Calculated properties

ZrZnCu4 [F-43m] (with the lattice vectors of ZrAuCu4) was studied in r2SCAN meta-GGA, where its mean distance to the nearest neighbour equals 2.581 Å and its mean distance from the Zn site to its 16 nearest neighbours equals 2.900 Å.
Within HSE06 hybrid DFT, Sn5Se3Te2 [C2/m] (with the lattice vectors of Pb5Se3Te2) is found to have a computed band gap of 0.21 eV.
Within DFT (PBEsol), LiBa4AgC2O10 [I-42m] is found to have a shear modulus (Hill average) of 30.64 GPa, a Young's modulus (Hill average) of 80.64 GPa, an elastic constant C11 of 141.8 GPa, an elastic constant C12 of 44.04 GPa and an elastic constant C13 of 44.93 GPa.
Na2AcLuSe4 [P2/m] was studied in r2SCAN meta-GGA, where its static dielectric constant equals 14.8.
TaCrC [P3m1] (biaxially strained by +0.75% in the (11-20) plane) was studied in r2SCAN meta-GGA (remark: without LO-TO splitting), where its highest zone-center phonon equals 657 cm-1.
Within rVV10, Fe2Ta2Te5Se [Pm] is found to have an energy of mixing from FeTaTe3 and FeTaSe3 in the P21/m structure of 9.876 meV/atom and a Poisson's ratio (Hill average) of 0.251.
Within HSE06 hybrid DFT, BaSrY4O8 [F-43m] is found to have a volume of 17.1 Å³/atom.
Within mBEEF, Sr4PbTe5 [I4/m] is found to have a hole mass (harmonic mean over directions) of 0.324 m_e.